Calculated properties

When Ho3PS2 in Immm is calculated with DFT (r2SCAN), the volume is 21.1 Å³ per atom.
When pyrochlore Ho2Mn2O7 is calculated with PBEsol+DMFT at 600 K with no U on the anions, paramagnetic, at long wavelengths, the long-wave refractive index by DMFT is 2.599.
When a (123) slab of Pd5Al6 in Immm, no. 71 is calculated with DFT (r2SCAN), the surface energy is 1.34 J/m².
We ran r2SCAN+rVV10 on BiRhS in P2_13, no. 198 and found that its lattice thermal conductivity along a at 300 K by the Boltzmann equation in r2SCAN is 29.06 W/(m K), its lattice thermal conductivity along b at 300 K by the Boltzmann equation in r2SCAN is 29.06 W/(m K), its lattice thermal conductivity along c at 300 K by the Boltzmann equation in r2SCAN is 29.06 W/(m K), its free path beyond which half of the heat is carried at 300 K by the Boltzmann equation in r2SCAN is 446.8 nm, its mean lattice thermal conductivity with one isotope of each element at 300 K by the Boltzmann equation in r2SCAN is 29.10 W/(m K) and its share of the heat-carrying phonons' scattering that is by four-phonon collisions at 300 K by the Boltzmann equation in r2SCAN is 5.7 %.